Calculated properties

Calculations on Ca<sub>2</sub>Pt<sub>3</sub>Al<sub>4</sub>Si (P-4m2, no. 115) with r²SCAN yield an average net Bader charge per Ca atom of 1.43 e, an average net Bader charge per Pt atom of -2.95 e, an average net Bader charge per Al atom of 1.82 e and an average net Bader charge per Si atom of -1.28 e.

With r2SCAN+rVV10, we obtain for Sr<sub>2</sub>SnSe<sub>5</sub> (P2<sub>1</sub>2<sub>1</sub>2, no. 18) an average net Bader charge per Sr atom of 1.52 e, an average net Bader charge per Sn atom of 1.30 e and an average net Bader charge per Se atom of -0.87 e.

With r2SCAN+rVV10, we obtain for YB (R-3m, no. 166) an average net Bader charge per Y atom of 1.09 e and an average net Bader charge per B atom of -1.09 e.

With r2SCAN+rVV10, we obtain for SrLaI<sub>4</sub> (C2/c, no. 15) an average net Bader charge per Sr atom of 1.56 e, an average net Bader charge per La atom of 1.40 e and an average net Bader charge per I atom of -0.74 e.

With r²SCAN, we obtain for BaGdB<sub>12</sub> (P4/mmm, no. 123) an average net Bader charge per Ba atom of 1.38 e, an average net Bader charge per Gd atom of 1.87 e and an average net Bader charge per B atom of -0.27 e.

With r2SCAN+rVV10, we obtain for C<sub>17</sub>H<sub>18</sub>N<sub>2</sub>O<sub>2</sub> (P-1, no. 2) an average net Bader charge per C atom of 0.24 e, an average net Bader charge per H atom of 0.06 e, an average net Bader charge per O atom of -1.25 e and an average net Bader charge per N atom of -1.27 e.

With r2SCAN+rVV10, we obtain for Ra<sub>2</sub>VSe<sub>4</sub> (P2<sub>1</sub>/m, no. 11) an average net Bader charge per Ra atom of 1.51 e, an average net Bader charge per V atom of 1.39 e and an average net Bader charge per Se atom of -1.10 e.

Calculations on La4Ni3FeO12 (P-1) with r2SCAN+U yield an average net Bader charge per La atom of 2.16 e, an average net Bader charge per Ni atom of 1.42 e, an average net Bader charge per Fe atom of 1.94 e and an average net Bader charge per O atom of -1.24 e.

Calculations on LaMgSn2 (I-42m) with r²SCAN yield an average net Bader charge per La atom of 1.34 e, an average net Bader charge per Mg atom of 1.41 e and an average net Bader charge per Sn atom of -1.38 e.

With r²SCAN, we obtain for HfIrAl<sub>2</sub> (Cmcm, no. 63) an average net Bader charge per Hf atom of 1.62 e, an average net Bader charge per Ir atom of -4.29 e and an average net Bader charge per Al atom of 1.33 e.

With r2SCAN+rVV10, we obtain for RbAgUTe<sub>3</sub> (Cmcm, no. 63) an average net Bader charge per Rb atom of 0.80 e, an average net Bader charge per Ag atom of 0.00 e, an average net Bader charge per U atom of 1.79 e and an average net Bader charge per Te atom of -0.86 e.

Calculations on SrZn<sub>11</sub>Al (C2/m, no. 12) with r²SCAN yield an average net Bader charge per Sr atom of 1.28 e, an average net Bader charge per Zn atom of -0.19 e and an average net Bader charge per Al atom of 0.83 e.